First-principles data

Task: estimate the DFT-PBEsol result for the (10-11) trigonal MgBe₂N₂ surface [P-3m1] (film 13.6 angstroms in thickness).
Answer: electron affinity 1.21 eV